rutile SnO$_2$ STGB with boundary plane (302) and tilt axis [010]; r2SCAN meta-GGA (remark: a lower structure may exist); nearest-neighbor O-O distance: 2.47 Å; shortest O···Sn contact: 1.99 Å; nearest-neighbor Sn-Sn distance: 3.11 Å